Calculated properties

Formula	Space group	Functional	ΔEf [eV per atom]	measured
orthorhombic Sn2NaF5	Ccce, orthorhombic	r2SCAN+rVV10	-2.59	-
hexagonal hafnium nitride	P63/mmc, hexagonal	DFT-r2SCAN	-1.53	HfN (cubic, Fm-3m): formation enthalpy = -373.6 kJ/mol (298 K)
CsGeSiH	P3m1	DFT-r2SCAN	-0.15	-
tetragonal HgLi2Br4	P-42m, tetragonal	DFT-PBEsol	-1.06	-
orthorhombic HgCa2Ra2	Immm, orthorhombic	r2SCAN+rVV10	-0.17	-
NaSbSe2	R-3m	DFT-r2SCAN	-0.72	-
hexagonal Ag3Ta3O12B2	P-62m, hexagonal	DFT-r2SCAN	-2.28	-
Cs2K7O3I3	Cmmm	r2SCAN+rVV10	-1.41	-
PtGaGe	Pnma	DFT-PBEsol	-0.49	-
orthorhombic AuPtNb	Pmmn, orthorhombic	DFT-PBEsol	-0.49	-
Ba2PbSnO6	Fm-3m	DFT-r2SCAN	-2.18	-
monoclinic ZnMgSi2O6	C2/c, monoclinic	DFT-r2SCAN	-2.75	-
tetragonal Sc3Li10TeBr17	I-4c2, tetragonal	DFT-r2SCAN	-1.77	-
monoclinic AlGaIn2O6	Cm, monoclinic	DFT-r2SCAN	-2.25	-
orthorhombic Cs2Na3C2N7	Fmm2, orthorhombic	DFT-r2SCAN	-0.41	-
CsScBrCl2	Cmcm	r2SCAN+rVV10	-2.23	-
rhombohedral Sn2SrAs2	R-3m, rhombohedral	r2SCAN+rVV10	-0.66	-
cubic BiRuTh	F-43m, cubic	DFT-PBE	-0.39	-
hexagonal CaNaBO3	P63/m, hexagonal	DFT-r2SCAN	-2.74	-
InSb5	Immm	r2SCAN+rVV10	0.01	-
Zr6BiSb	Pm-3	DFT-r2SCAN	-0.37	-
monoclinic SnBeF4	P21, monoclinic	DFT-r2SCAN	-2.95	-
rhombohedral Tl2HgAu4	R-3m, rhombohedral	DFT-PBEsol	0.02	-
SrMgSi	P4/nmm	DFT (LDA)	-0.46	-